Calculations on the reaction CCCHO* + O* → CCCO* + OH* on the Ru(10-15) surface with rev-vdW-DF2 yield a C-H distance in the transition state (breaking bond) of 1.63 Å, a H-O distance in the transition state (forming bond) of 1.07 Å, a magnitude of the transition state's imaginary frequency (rigid slab) of 299 cm-1, a net Bader charge on the adsorbate in the transition state of -1.64 e and a zero-point correction to the forward barrier of -0.14 eV.

With rev-vdW-DF2, we obtain for the reaction Mo(C6H6)* + O* → Mo(cyclo[CCHCHCHCHCH])* + OH* on Mo(321) (remark: the barrier may be far too high, as the path may not begin at the reactant's lowest pose) a C-H distance in the transition state (breaking bond) of 1.50 Å, a H-O distance in the transition state (forming bond) of 1.16 Å, a magnitude of the transition state's imaginary frequency (rigid slab) of 1050 cm-1, a net Bader charge on the adsorbate in the transition state of -1.03 e and a zero-point correction to the forward barrier of -0.03 eV.